[r²SCAN] Y3Sc2In2N7 [R3m], Ca substituting for Y (site 1 of 3), 1 in 9: a = 3.356 Å, lattice parameter c = 56.44 Å, average distance from the dopant site to its 6 nearest neighbors = 2.454 Å, ΔV/V (per-atom volumes) = -0.010 %
[HSE06] CuZrP2 [P4/nmm], substitutional gold on the copper site, 1 in 8: electronic DOS in a window of about ±0.4 eV centered on the Fermi energy = 0.236 states/eV per atom
[HSE06] GaAl6P4As3 [Imm2], substitutional germanium on the phosphorus site (site 2 of 2), 1 in 8 (remark: doubtful): total spin magnetic moment of the cell = 0.500 μ_B, maximum local spin moment = 0.103 μ_B
[PBEsol] SrIn5 [F-43m], Ag substituting for In (6-fold site), 1 in 20 (remark: doubtful): electronic DOS in a window of about ±0.4 eV centered on the Fermi energy = 0.498 states/eV per atom
[LDA] rock-salt TaC [Fm-3m], Na substituting for Ta, 1 in 27: electronic DOS in a window of about ±0.4 eV centered on the Fermi energy = 0.281 states/eV per atom
[r2SCAN+SOC] La2AgCu [P4/mmm], (110) facet, 5.2 Å film: work function Φ = 2.7 eV
[HSE06] Si7C4Ge3 [R3]: computed largest E_g near the Fermi energy = 1.225 eV, computed E_LUMO − E_HOMO = 1.225 eV
[r²SCAN] PdPt3Ge2 [Pmc21]: a = 3.733 Å, lattice parameter b = 7.580 Å, lattice parameter c = 6.593 Å, volumetric mass density = 14.90 g cm⁻³, average nearest-neighbor distance ⟨d_NN⟩ = 2.437 Å, shortest nearest-neighbor distance = 2.395 Å
[HSE06] Sc2TiB6 [P6/mmm], (10-10) facet, 9.3 Å film (remark: doubtful: it includes the strain energy of another functional's geometry): surface formation energy = 3.2 J m⁻²
[HSE06] Cs2VF4 [I4/mmm], (100) facet, 4.2 Å film (remark: not the ground state): EA = 0.7 eV
[r²SCAN] CuInAl4O8 [F-43m], neutral missing aluminum atom, 28-atom cell: total spin magnetic moment of the cell = 3 μ_B, maximum local spin moment = 0.787 μ_B
[HSE06] Sc2Zn3Si [Fmmm], neutral missing scandium atom (next to 2 Sc, 4 Si and 8 Zn), 36-atom cell: electronic DOS in a window of about ±0.4 eV centered on the Fermi energy = 0.397 states/eV per atom